First-principles data

- α-Al$_2$O$_3$ (R$\bar{3}$c), nearest-neighbor Ca$_{\mathrm{Al}}$–Mg$_{\mathrm{Al}}$ pair, minimum-energy configuration at every charge state: DFT-HSE06 (remark: the supercell may bias an open shell's anisotropy; not checked against measurements) lowest principal value of the elastic dipole tensor for q = -1, E$_F$ = E$_{VBM}$ (positive = expansive) 17.1 eV, intermediate principal value of the force dipole tensor (elastic dipole, positive for dilation of the crystal) in the -1 charge state, E$_F$ at the valence band top 28.4 eV, elastic dipole tensor, max. principal value (q = -1, E$_F$ at VBM, > 0 for expansion) 35.2 eV
- monoclinic ZrO$_2$ (P2$_1$/c), nearest-neighbor Ga$_{\mathrm{Zr}}$–Ta$_{\mathrm{Zr}}$ pair, minimum-energy configuration at every charge state: DD-r2SCAN (remark: not checked against measurements) lowest principal value of the force dipole tensor at defect charge q = 0 (positive when it dilates the crystal) -16.7 eV, middle principal value of the elastic dipole tensor P$_{ij}$ at q = 0 (positive = expands the crystal) -10.2 eV, highest principal component of the elastic dipole tensor, P$_{max}$ (charge state 0, positive for expansion of the host) -3.8 eV
- polar orthorhombic HfO$_2$ (Pca2$_1$), nearest-neighbor Si$_{\mathrm{Hf}}$–Ta$_{\mathrm{Hf}}$ pair, minimum-energy configuration at every charge state: DD-r2SCAN (remark: not checked against measurements) lowest principal value of the elastic dipole tensor for q = -1, E$_F$ = E$_{VBM}$ (positive = expansive) -4.7 eV, intermediate principal value of the force dipole tensor (elastic dipole, positive for dilation of the crystal) in the -1 charge state, E$_F$ at the valence band top 7.6 eV, elastic dipole tensor, max. principal value (q = -1, E$_F$ at VBM, > 0 for expansion) 9.0 eV
- wurtzite AlN (P6$_3$mc), nearest-neighbor Mg$_{\mathrm{Al}}$–Y$_{\mathrm{Al}}$ pair, minimum-energy configuration at every charge state: HSEsol (remark: not checked against measurements) lowest principal value of the force dipole tensor at defect charge q = 0 (positive when it dilates the crystal) 14.1 eV, middle principal value of the elastic dipole tensor P$_{ij}$ at q = 0 (positive = expands the crystal) 25.1 eV, highest principal component of the elastic dipole tensor, P$_{max}$ (charge state 0, positive for expansion of the host) 26.3 eV